At the DFT (LDA) level, rhenium (Re) [P63/mmc] shows an electronic density of states near the Fermi level (within about 0.4 eV) of 0.740 states/eV per atom.

According to DFT-PBEsol, the (100) face of gallium aluminum nitride GaAlN2 [Pmn21] (9.4 Å thin film) has a specific surface energy of 2.1 J m⁻².

At the DFT (LDA) level, As1 Si1 Ta1 [P4/nmm] (remark: doubtful: it includes the strain energy of another functional's geometry) shows a ΔH_f of -0.6 eV/atom.

According to MACE-MPA-0 (machine-learned potential), the (010) surface of Ba2SrSi6 [C2/m] (8.0 Å film) has a specific surface energy of 0.5 J m⁻².

According to DFT-PBEsol, the (010) face of C1 Hf2 N2 V1 [Imm2] (4.4 Å thin film) (remark: not the ground state; doubtful) has a mean nearest-neighbor separation of 2.110 Å, a distance between the top and bottom atomic planes of the slab of 2.467 Å and a shortest nearest-neighbor distance of 2.055 Å.

At the DFT-PBE level, the neutral Si vacancy in Ge1 O4 Si1 [P21] (simulation box of 24 atoms) shows a total spin moment per cell of 4 μB and a max. atomic spin moment m_s of 0.587 μB.

At the DFT-r2SCAN level, the (11-20) face of intermetallic LaTiAl4 [P6/mmm] (6.7 Å thin film) shows an electronic density of states near the Fermi level (within about 0.2 eV) of 0.620 states/eV per atom.

At the SevenNet-l3i5 (machine-learned potential) level, S on the N site (next to 3 Si) in Ge3 N8 Si3 [P-6] (on 1 of 16 sublattice sites) shows a ΔE_sub of 2.8 eV.

At the DFT-PBEsol level, the (110) face of zinc blende carborundum (d_slab = 6.2 Å, hydrogen termination) shows a surface formation energy with respect to the bulk and H2 molecules of -0.043 J m⁻².

According to DFT (LDA), the neutral Se vacancy in germanium(II) selenide (GeSe) [Pnma] ((100) biaxial strain ε = +2%, 32-atom cell, Se-rich limit) (remark: doubtful: it includes the strain energy of another functional's geometry) has a formation enthalpy of 2.6 eV.

At the AM05 level, the neutral H interstitial in gallium monophosphide (GaP) [R-3m] (simulation box of 28 atoms) shows a calculated maximum bandgap in the neighbourhood of the Fermi energy of 0.930 eV and a calculated HOMO-LUMO gap of 0.000 eV. In the lab, undoped GaP (phase not stated) shows a band gap of 2.25 eV (300 K, thermal band gap).

According to r2SCAN+rVV10, intermetallic BaSn5 [P6/mmm] (remark: doubtful: it includes the strain energy of another functional's geometry) has a ΔH_f of -0.3 eV/atom.

At the DFT-PBEsol level, the (110) face of iron nickel boride FeNiB2 [Amm2] (5.2 Å thin film) shows an electronic density of states near the Fermi level (within about 0.2 eV) of 0.592 states/eV per atom, a spin polarisation near the Fermi level of -27.69 % and a max. atomic spin moment m_s of 1.250 μB.

At the DFT-PBEsol level, the (110) surface of InPbTe2 [P4/mmm] (6.3 Å film) (remark: doubtful) shows an electronic density of states near the Fermi level (within about 0.2 eV) of 0.336 states/eV per atom.

At the DFT-PBEsol level, the (110) face of zirconium titanium sulfide ZrTiS2 [P4mm] (4.9 Å thin film) shows a mean nearest-neighbor separation of 2.469 Å, a distance between the top and bottom atomic planes of the slab of 3.096 Å and a shortest nearest-neighbor distance of 2.409 Å.

At the SevenNet-l3i5+D3(BJ) (machine-learned potential) level, Ca1 O6 Pb1 Ti1 Zr1 [I-4] (remark: doubtful: the cell and its end members may not have kept one structure) shows a formation energy referenced to the I-42m phases of PbCaTi2O6 and PbCaZr2O6 of 3.301 meV per atom.